Simulation summary

| formula | space group | system | experiment | method | remark | result |
|---|---|---|---|---|---|---|
| gaseous Ir(OAc) | - | name: (acetato)iridium | - | r²SCAN-D4//ωB97X-D3(BJ) | not checked against measurements; a ground state's spin is unsure; not a one-electron transition, so may not be a spectrum's first strong band | vertical ionization energy 8.06 eV |
| an isolated pair of neutral Br and Au atoms | - | lowest electronic state found | - | scalar-relativistic r²SCAN | - | highest occupied orbital energy (0.8 Å apart) -3.51 eV; highest occupied orbital energy (0.9 Å apart) -5.31 eV; highest occupied orbital energy (1 Å apart) -6.87 eV; highest occupied orbital energy (1.1 Å apart) -6.55 eV; highest occupied orbital energy (1.2 Å apart) -6.32 eV; highest occupied orbital energy (1.3 Å apart) -6.17 eV |
| near-interfacial V_O in an amorphous HfO$_2$/In$_3$GaZn$_2$O$_8$ bilayer, both layers amorphous | - | 0.5 Å into the amorphous In3GaZn2O8 from interface 1, total charge 0, reaction: the O vacancy + H2 → 2 H on its cations | - | HISS | one path at one site in one model; not checked against measurements | energy of the initial state relative to the neutral site alone and H2 in the gas 0.40 eV; energy of the transition state relative to the neutral site alone and H2 in the gas 1.46 eV; energy of the final state relative to the neutral site alone and H2 in the gas 0.24 eV |
| wurtzite AlN with 33.3% Mg and 16.7% Ta on the cation sublattice | - | stress-free, one quasi-random Al24Mg16Ta8N48 cell | - | hybrid DFT (HSE06) | - | static permittivity perpendicular to c (at fixed strain) 9.10; static permittivity along c (at fixed strain) 12.84 |
| Hf-substituted GaN in the rocksalt structure (cation-site occupancy: 18.8% Hf, 6.25% compensating vacancies) | - | stress-free, one quasi-random Ga36Hf9N48 cell | - | HSE06 on r²SCAN+rVV10 geometries | the same calculation in r2SCAN+rVV10 missed its lab check | energy relative to the wurtzite phase 470.7 meV per formula unit |
| gas-phase reaction Mg(CF3)Cl → MgCl + CF3 | - | - | - | a collision-limit estimate on ωB97M-V//PBE0-D3(BJ) | not checked against measurements | log10 of an upper bound on the high-pressure rate constant in s⁻¹ (200 °C) -13.3; log10 of an upper bound on the high-pressure rate constant in s⁻¹ (300 °C) -7.9; log10 of an upper bound on the high-pressure rate constant in s⁻¹ (400 °C) -4.1 |
| α-silicon nitride | - | substitutional Ag on the Si site (Ag$_\text{Si}$), on the 6c site with 4 N neighbours at a mean 1.74 Å, with the pure elements as reservoirs | - | hybrid DFT (HSE06) | not checked against measurements | formation energy with Fermi level in mid gap 8.31 eV; most stable charge with Fermi level in mid gap -2 e; formation energy with Fermi level at valence band top (charge +1) 10.68 eV; formation energy with Fermi level at valence band top (charge 0) 10.99 eV; formation energy with Fermi level at valence band top (charge -1) 12.31 eV; formation energy with Fermi level at valence band top (charge -2) 14.44 eV |
| the aqueous oxidation of the Ge-Ge bond of GeH(GeH3)F-GeH3 (a cluster model of germanium) by H2O2 | - | 3 further explicit waters, etchant at 1 mol/L, multistep oxidation | - | ωB97M-V/SMD//B3LYP-D4 | this method missed its lab check; in ωB97M-V/SMD it lies below a neighboring minimum, so is no barrier from that side | Gibbs energy of the first transition state relative to the separated reactants (Ge-O forms and 2 H transfers, 25 °C) 69.3 kJ/mol |
| hexagonal tantalum mononitride | P$\bar{6}$m2 | - | TaN (hexagonal): formation enthalpy = -252.5 kJ/mol | DFT (r2SCAN) | - | formation energy -1.3 eV/atom |
| gaseous GeH2(AsH3) | - | name: (arsine)dihydridogermanium | - | binary-encounter-Bethe (BEB) theory on Hartree-Fock orbitals with an ωB97M-V threshold | not checked against measurements | total electron-impact ionization cross section at 10 eV 0.613 Å²; total electron-impact ionization cross section at 12 eV 1.47 Å²; total electron-impact ionization cross section at 15 eV 3.09 Å²; total electron-impact ionization cross section at 20 eV 5.66 Å²; total electron-impact ionization cross section at 30 eV 8.64 Å²; total electron-impact ionization cross section at 50 eV 10.2 Å² |
| bare Ru(0001) | - | reaction Hf(NMe2)4 → C8H23HfN4* + H* (by C-H scission; Hf(NMe2)4 = tetrakis(dimethylamido)hafnium) at a full inhibitor layer of ethanethiol (bound by EtSH → C2H5S* + ½ H2; 6.3 per nm²), 1.57 nm² cell | - | r²SCAN+rVV10 | not checked against measurements; a product has no bond to the surface, and might desorb | reaction energy (from the separated reactants to the adsorbed products) 0.60 eV |
| substitutional F at the O site in a-InGaZnO with In:Ga:Zn = 5:1:6 | - | at an O site originally bonded to In at 2.03 Å, Zn at 2.05 Å, In at 2.09 Å, Zn at 2.44 Å | - | HSE06 (relaxed in HSE06) | a learned potential made the glass; not checked against measurements; one site in one model; in a larger cell the conduction band may take its electrons | transition level below conduction band (+1/-1) -0.91 eV |
| methylated amorphous SiO2 (a model of SiOCH), with 2.8 Si-CH3 and 1.4 OH per nm² | - | RuO4 adsorbed on a full inhibitor layer of butylphosphonic acid (bound by BuPO3H2 + OH* → PC4H10O3* + H2O; 0.7 per nm²), 1.45 nm² cell | - | r²SCAN+rVV10 | one patch of a glass that a learned potential made; the slab may have a lower form | shortest distance from the molecule's O to an inhibitor's H 2.05 Å; height of the precursor's Ru above the undisturbed layer's top heavy atom 0.1 Å; net Bader charge of the adsorbed molecule -0.03 e |
| bare TiN(100) | - | reaction [C6H13S]* + MoO2Cl2 → Cl* + [C6H13S]MoO2Cl at a full inhibitor layer of hexanethiol (bound by HexSH → C6H13S* + ½ H2; 5.6 per nm²), less one molecule per cell,, 1.78 nm² cell | - | rev-vdW-DF2//r²SCAN+rVV10 | not checked against measurements; its electronic state is in doubt | reaction energy (from the separated reactants to the adsorbed products) -0.58 eV |
| amorphous In-Zn-O with In:Zn = 1:1 | - | O atom (bonded to 3 In and 1 Zn; 3.37 Å from the defect) at an O vacancy holding one H (charge +1; as H on metal; the missing O was bonded to 4 In; nearest metals In at 2.1 Å, In at 2.2 Å, In at 2.8 Å, Zn at 3.2 Å and In at 3.2 Å) | - | DFT (r2SCAN) | such values missed their lab check; a learned potential made the glass; includes a lasting rearrangement of the glass | quadrupole coupling C_Q of ¹⁷O -2.47 MHz; field-gradient asymmetry η 0.03 |
| the gas-phase ion-pair formation e⁻ + GeH3(NEtMe) → GeH2(NEtMe)⁺ + H⁻ + e⁻ | - | - | - | B2GP-PLYP-D3(BJ)//ωB97X-D3(BJ) | not checked against measurements | thermochemical threshold energy at 0 K 9.06 eV |
| SrTiO$_3$–LaAlO$_3$ perovskite superlattice with (111) orientation | - | 1 and 1 cation planes in turn, stress-free, space group I-4, pseudocubic axes a ≤ b ≤ c | - | DFT (LDA) | the same calculation in PBEsol on the r2SCAN+rVV10 structure missed its lab check | optical permittivity along a 5.18; optical permittivity along b 5.18; optical permittivity along c 5.28 |
| H interstitial in amorphous In-Ga-Zn-O (In:Ga:Zn = 4:1:1) | - | 174-atom sample no. 4 | - | HSE06 (relaxed in HSE06) + transition-state theory with r²SCAN prefactors | a learned potential made the glass; the activation energy is too high, to judge by measurements | log10 of the defect's diffusivity in cm²/s (charge +1, at 100 °C) -19.3; log10 of the defect's diffusivity in cm²/s (charge +1, at 200 °C) -15.3; log10 of the defect's diffusivity in cm²/s (charge +1, at 300 °C) -12.7; log10 of the defect's diffusivity in cm²/s (charge +1, at 400 °C) -10.9 |
| gas-phase insertion pathway from AlCl3 + SiCl2 to Al(SiCl3)Cl2 | - | - | - | collision-limit rate theory on r²SCAN-D4//ωB97X-D3(BJ) | the same calculation in ωB97M-V missed its lab check on rates; no saddle was found, and the real rate may be far lower; may be far slower at low pressure | log10 of an upper bound on the rate constant in cm³ molecule⁻¹ s⁻¹ (100 °C, high-pressure limit) -9.5; log10 of an upper bound on the rate constant in cm³ molecule⁻¹ s⁻¹ (200 °C, high-pressure limit) -9.5; log10 of an upper bound on the rate constant in cm³ molecule⁻¹ s⁻¹ (300 °C, high-pressure limit) -9.4; log10 of an upper bound on the rate constant in cm³ molecule⁻¹ s⁻¹ (400 °C, high-pressure limit) -9.4 |
| O interstitial in amorphous In-Ga-Zn-O (In:Ga:Zn = 1:4:1) | - | at a site where it rests at charge 0 as a peroxide ion, with O bonded to Ga at 1.91 Å, Zn at 1.94 Å, and O bonded to Ga at 1.86 Å, In at 2.26 Å | - | hybrid DFT (HSE06) | a learned potential made the glass; not checked against measurements, and a related check on crystals missed; the RPA puts such levels lower in energy; one site in one model; includes a lasting rearrangement of the glass | transition level below conduction band (0/-2) 1.24 eV |
| fcc Cu(110) with a flat, clean surface | - | 108 Å² surface cell | - | PBEsol + Boltzmann transport | the same calculation in r2SCAN missed its lab check | diffuseness 1 - p of electron scattering (share of drift momentum lost, 0 if specular) 0.112; added resistivity times thickness per surface of a thick film (averaged over current directions) 1.47 μΩ cm nm; added resistivity times thickness per surface of a thick film (current along [1-10]) 0.41 μΩ cm nm; added resistivity times thickness per surface of a thick film (current along [001]) 2.52 μΩ cm nm; diffuseness 1 - p of electron scattering (share of drift momentum lost, 0 if specular) (before relaxation) 0.116; added resistivity times thickness per surface of a thick film (if it were fully diffuse) 13.11 μΩ cm nm |
| amorphous InGaZnO4 of low density (4.75 g/cm³) | - | In atom (bonded to 6 O; 2.53 Å from the defect) at interstitial H (charge -1; as a hydroxyl; nearest metals Zn at 2.4 Å, In at 2.5 Å, Zn at 2.5 Å, Zn at 2.9 Å and Ga at 3.1 Å) | - | DFT (r2SCAN) | not checked against measurements; a learned potential made the glass; metals trap two of the electrons, and in HSE06 such forms are almost never as stable as charge +1; without the cell's charged background, about 0.2 eV higher per unit of positive charge; with the core hole its sign may differ | initial-state In 1s binding-energy shift (relative to its element's mean in the defect-free film) -0.40 eV; initial-state In 1s binding-energy shift (relative to the same atom without the defect) 0.19 eV |
| zinc(II) oxide | - | vacancy–N defect pair (v$_\text{O}$–N$_\text{O}$), in its lowest form at each charge | - | DFT (r2SCAN) | not checked against measurements | relaxation volume (charge +2, Fermi level at the valence band top) 14.2 Å³; relaxation volume (charge +2, Fermi level at the conduction band bottom) 17.5 Å³; slope of the formation energy with tensile biaxial strain in the (001) plane (charge +2, Fermi level at the valence band top) -150 meV/%; slope of the formation energy with tensile strain under uniaxial stress along [100] (charge +2, Fermi level at the valence band top, minimum over orientations) -54 meV/%; slope of the formation energy with tensile strain under uniaxial stress along [100] (charge +2, Fermi level at the valence band top, maximum over orientations) -11 meV/% |
| hydroxyl-terminated β-Ga$_2$O$_3$(010), 5.8 terminal OH and 5.8 bridging OH per nm² | - | reaction O-H* + (O)2GaMe* → (O)3Ga* + CH4 (later ligand exchange; following O-H* + GaMe3 → O-GaMe2* + CH4 and then O-H* + O-GaMe2* → (O)2GaMe* + CH4; the grafted Ga is bonded to two O and two OH of the surface), 1.37 nm² cell | - | RPBE//r²SCAN+rVV10 | not checked against measurements | reaction energy (to the separated products) 0.09 eV; reaction energy (to the adsorbed products, before desorption) 0.26 eV; desorption energy of the gaseous product -0.17 eV |
| the aqueous equilibrium [NbO(O2)(OH)(H2O)3] + H2O2 ⇌ [Nb(O2)2(OH)(H2O)3] + H2O | - | ligand, in any protonation state: peroxide | - | PBE0-D3(BJ)/SMD//B3LYP-D4 with no outer waters | not checked against measurements, and ωB97M-V/SMD's mean absolute error on binding constants is 8.1 log units | log10 of the equilibrium constant at 25 °C 2.9 |
| ZrAl | Cmcm | 0.2 at.% excess Al | - | PBEsol + transition-state theory with r²SCAN vibrations | the same calculation in r2SCAN missed its lab check on diffusion in compounds; a lower path may exist | Arrhenius activation energy at 300 °C of the net-transport (not tracer) diffusivity of Zr (along b) 3.90 eV; log10 of the net-transport (not tracer) diffusivity of Zr in cm²/s at 100 °C (along b) -55.8; log10 of the net-transport (not tracer) diffusivity of Zr in cm²/s at 300 °C (along b) -37.6; log10 of the net-transport (not tracer) diffusivity of Zr in cm²/s at 400 °C (along b) -32.5 |
| amorphous In-Zn-O with In:Zn = 2:1 | - | O atom (neighbours In at 2.09 Å (which has 5 O), In at 2.16 Å (4 O), In at 2.19 Å (5 O), In at 2.24 Å (6 O); 3.03 Å from the defect) at an O vacancy (charge +1; the missing O was bonded to 1 In and 2 Zn; nearest metals Zn at 1.8 Å, In at 2.1 Å, Zn at 2.5 Å, In at 3.5 Å and In at 3.5 Å) | - | LAK on r²SCAN geometries | not checked against measurements; a learned potential made the glass; this form is never the stable one in HSE06 | isotropic ¹⁷O hyperfine coupling -45.9 MHz; principal ¹⁷O hyperfine value (smallest in size) -30.6 MHz; principal ¹⁷O hyperfine value (middle in size) -30.7 MHz; principal ¹⁷O hyperfine value (largest in size) -76.6 MHz |
| a free-standing (001) film of 6 cation layers cut from polar orthorhombic (Pca21) ZrO2 | - | polar axis c, with 1 × (O replaced by NH) on each face per 27 Å² cell, faces named by its polarization as cut | - | r²SCAN+rVV10 | not checked against measurements; the film left that phase as it relaxed, and what it became depends on the search | mean cation Bader charge in cation layer 1 (counted from the polarization's positive face) 2.57 e; mean cation Bader charge in cation layer 2 (counted from the polarization's positive face) 2.67 e; mean cation Bader charge in cation layer 3 (counted from the polarization's positive face) 2.67 e; mean cation Bader charge in cation layer 4 (counted from the polarization's positive face) 2.67 e; mean cation Bader charge in cation layer 5 (counted from the polarization's positive face) 2.67 e; mean cation Bader charge in cation layer 6 (counted from the polarization's positive face) 2.57 e |
| amorphous indium gallium zinc oxide with an atomic ratio of In:Ga:Zn = 3:1:1 | - | O atom (bonded to 2 In and 2 Zn; 2.69 Å from the defect) at an O vacancy (charge +2; the missing O was bonded to 1 In and 3 Zn; nearest metals Zn at 2.2 Å, Zn at 2.6 Å, In at 2.7 Å, Zn at 2.7 Å and Zn at 3.3 Å) | - | DFT (r2SCAN) | not checked against measurements; a learned potential made the glass; without the cell's charged background, about 0.2 eV higher per unit of positive charge; with the core hole its sign may differ | initial-state O 1s binding-energy shift (relative to its element's mean in the defect-free film) 0.06 eV; initial-state O 1s binding-energy shift (relative to the same atom without the defect) 0.25 eV |
| the reaction H2O* → OH* + H* on Si-terminated CoSi2(111) precovered with 16.1 Si per nm² | - | 1.12 nm² cell | - | RPBE//rev-vdW-DF2 | it binds differently on the clean surface | energy of the transition state less that on the clean surface, both relative to the gas 0.09 eV |
| gaseous AlMe(OH)2 | - | name: dihydroxo(methyl)aluminium | - | binary-encounter-Bethe (BEB) theory on Hartree-Fock orbitals with an ωB97M-V threshold | not checked against measurements | total electron-impact ionization cross section at 100 eV 8.80 Å²; total electron-impact ionization cross section at 200 eV 7.21 Å²; total electron-impact ionization cross section at 500 eV 4.34 Å²; total electron-impact ionization cross section at 1000 eV 2.66 Å² |
| hexagonal Y$_5$Ge$_3$ | P6$_3$/mcm | r2SCAN structure | - | HSE06 + Boltzmann transport with a constant mean free path | the same calculation in r2SCAN missed its lab check | apparent carrier density from the size of the mean Hall coefficient at 295 K 0.417 ×10²² cm⁻³; Hall mobility at 295 K per nm of mean free path 3.45 cm²/(V s) |